DFT results

Ti2NbO6 [P42/mnm] (element: H) was studied in r2SCAN meta-GGA, where its mean binding energy of H in the voids equals -0.61 eV, its swelling on filling with H equals 2.0 % and its H atoms taken up per formula unit equals 0.5.
Within r2SCAN meta-GGA, TaTi5C5 [#12] (element: H) is found to have a mean binding energy of H in the voids of 0.74 eV and a swelling on filling with H of 0.0 %.
ZnMg2O3 [#164] (element: H) was studied in HSE06 hybrid DFT, where its mean binding energy of H in the voids equals -0.11 eV, its swelling on filling with H equals 38.7 % and its calculated band gap once filled with H equals 4.09 eV.